| Crystal | Symmetry | System | Theory | Computed VBM–CBM gap [eV] |
|---|---|---|---|---|
| intermetallic Rh2AgZn3 | #65 | (010) surface plane, 12.7 Å slab | hybrid DFT (HSE06) | 0.00 |
| intermetallic CaAuInGa | #12 | (110) surface plane, 8.2 Å slab | r2SCAN+D4 | 0.00 |
| intermetallic Pt3Ag | #166 | - | DFT-PBEsol | 0.00 |
| W3Se4STe | #1 | - | HSE06+D3 | 1.41 |